First-principles data

ordered Sn₀.₂₅Si₀.₇₅ [P3m1] by GFN1-xTB (tight binding) → polycrystalline shear modulus in the Voigt-Reuss-Hill approximation 31.65 GPa, Hill-averaged Young's modulus 83.11 GPa, C11 118.3 GPa, C12 50.68 GPa, C13 44.49 GPa, C33 152.8 GPa
Hf₂AuCuSi₄ [P4̄m2] by PBE → density of states within about 0.2 eV of the Fermi energy 0.400 states/eV per atom